DFT results

| Compound | Symmetry | System | Theory | Remark | Result |
|---|---|---|---|---|---|
| Na2H4O2BrI | Pmm2 | - | PBEsol | doubtful: two programs disagree under PBEsol | static permittivity 5.7 |
| tetragonal ZnBiO₂I | I4mm | - | SOGGA11 | doubtful: it relaxed to a cell whose proportions differ from the given one's by over 8% | elastic constant C11 90.63 GPa; elastic constant C12 47.83 GPa; elastic constant C13 6.50 GPa; elastic constant C33 14.09 GPa; elastic constant C44 -16.80 GPa |
| Ag2In | Cm | - | PET-OMat-S (machine-learned potential) | without LO-TO splitting | top optical phonon 156 cm⁻¹ |
| tetragonal La₄ZnIn | P4/mmm | - | PET-MAD-S 1.6 (machine-learned potential) | - | lowest optical phonon at the zone centre (negative if imaginary) 15.47 cm⁻¹ |
| orthorhombic Ca₂ThS₄ | Cmmm | - | r2SCAN | - | density 3.797 g/cm³; mean distance to the nearest neighbour 2.812 Å; lattice constant a 8.029 Å; lattice constant b 11.59 Å; lattice constant c 4.140 Å; mean distance from S to its 4 nearest neighbours 2.851 Å |
| tetragonal Co₂NiAl | P4/mmm | -2% [110] uniaxial strain | r2SCAN | - | density of states within about 0.2 eV of the Fermi level 0.653 states/eV per atom; mean Fermi velocity 2.592 10⁵ m/s; spin polarisation near the Fermi level -62.82 %; largest spin moment on one atom 1.689 μB; energy relative to the unstrained cell 5.534 meV/atom; uniaxial stress, positive in tension -8.020 GPa |
| LaNaOS | P4/nmm | - | HSE06 | without LO-TO splitting | top optical phonon 490 cm⁻¹ |
| tetragonal Rh₃P₂ | P4̄m2 | - | LDA | - | density of states within about 0.2 eV of the Fermi level 0.522 states/eV per atom |
| monoclinic ZnCd₂C₃N₆ | C2/m | - | optPBE-vdW | - | volume 12.8 Å³ per atom |
| orthorhombic RbNbSe₃ | Cmc2₁ | +1% biaxial strain parallel to (001) | r2SCAN | - | longest distance from Se to its first shell of neighbours 2.907 Å; strain normal to the (001) plane -0.128 % |
| orthorhombic Sr₃PbO₄ | Amm2 | +1.5% biaxial strain parallel to (100) | PBEsol | - | energy relative to the unstrained cell 3.886 meV/atom; mean in-plane stress, positive in tension 2.339 GPa |
| tetragonal ordered Ga₀.₂Al₀.₈As | I4̄m2 | - | PET-OMAD-S+D3(BJ) (machine-learned potential) | - | volume 22.2 Å³ per atom |
| cubic LaAgCu₄ | F4̄3m | - | PBEsol | - | resistivity at 300 K 23.0 μΩ cm |
| monoclinic ZrTe₂S₆ | C2/m | -2% biaxial strain parallel to (001) | r2SCAN+D3(BJ) | - | lowest optical phonon at the zone centre (negative if imaginary) -36.51 cm⁻¹ |
| trigonal Mg₂HgP₂ | P3m1 | - | PBEsol | - | energy of formation -0.36 eV per atom |
| tetragonal ordered Hf₃Mo₀.₅W₀.₅Co₂ | I4/mmm | - | PET-OMat-S (machine-learned potential) | - | shear modulus (Hill average) 57.71 GPa; Young's modulus (Hill average) 154.4 GPa; elastic constant C11 254.7 GPa; elastic constant C12 130.6 GPa; elastic constant C13 105.2 GPa; elastic constant C33 237.6 GPa |
| pyrite-type SiN₂ | - | - | M05 | - | computed smallest direct gap 7.970 eV |
| triclinic AlSH | P1 | - | HSE06+D3(BJ) | - | volume 18.4 Å³ per atom |
| TaRh | P4/mmm | - | PET-MAD-S 1.6 (machine-learned potential) | - | volume 15.6 Å³ per atom |
| orthorhombic Ga₂SiO₅ | Pnnm | - | r2SCAN | - | mean electron mass 0.37 electron masses |
| MnCuGa | P63/mmc | +1.6% biaxial strain in the (11-20) plane | SevenNet-l3i5 (machine-learned potential) | - | energy relative to the unstrained cell 2.441 meV/atom; mean in-plane stress, positive in tension 1.671 GPa |
| Hf2In | P63/mmc | - | HSE06 | - | elastic constant C33 229.8 GPa; elastic constant C44 54.76 GPa; highest zone-centre vibration of the computed cell 177.5 cm⁻¹; Poisson's ratio (Hill average) 0.292; longitudinal speed of sound in a polycrystal 3.921 km/s; transverse speed of sound in a polycrystal 2.126 km/s |
| monoclinic ordered Cu₅Sn₀.₅Ge₀.₅ | C2/m | - | LDA (VWN) | - | density of states within about 0.4 eV of the Fermi level 0.289 states/eV per atom |
| monoclinic Cd₃In₂GaBi₃S₃ | Cm | - | r2SCAN | - | mean distance from the Bi site to its 4 nearest neighbours 2.806 Å |
| monoclinic Mg₂CoZnCu₂ | C2/m | - | HSE06 | - | longitudinal speed of sound in a polycrystal 5.131 km/s; transverse speed of sound in a polycrystal 2.682 km/s; elastic Debye temperature 367.4 K |
| cubic RbLiSeO₄ | F4̄3m | - | PBEsol | doubtful | hole mass (harmonic mean over directions) 2.273 m_e |
| orthorhombic Pt₃Au₆ZnHg₂ | Cmm2 | - | r2SCAN | - | density 17.96 g/cm³; mean distance to the nearest neighbour 2.774 Å; lattice constant a 4.098 Å; lattice constant b 12.39 Å; lattice constant c 8.136 Å; mean distance from Zn to its 12 nearest neighbours 2.893 Å |
| orthorhombic Rb₂MgICl₃ | Immm | - | r2SCAN | - | hole mass (harmonic mean over directions) 1.315 m_e; highest zone-centre vibration of the computed cell 250.4 cm⁻¹ |
| Cu2ZnSnS4 | I-4 | +3% uniaxial strain along [001], other dimensions held | r2SCAN | - | energy relative to the unstrained cell 5.611 meV/atom; uniaxial stress, positive in tension 2.978 GPa |
| tetragonal LaAu₂ZnGa | I4̄m2 | - | PET-OMat-S (machine-learned potential) | doubtful: it relaxed to a cell whose proportions differ from the given one's by over 8% | energy of formation -0.63 eV per atom |
| C49-TiSi₂ | - | -2% biaxial strain parallel to (100) | OFR2 | - | density of states within about 0.2 eV of the Fermi level 0.261 states/eV per atom; energy relative to the unstrained cell 9.761 meV/atom; mean in-plane stress, positive in tension -5.532 GPa |
| NiCu7 | Fm-3m | - | PBEsol | - | volume 11.2 Å³ per atom |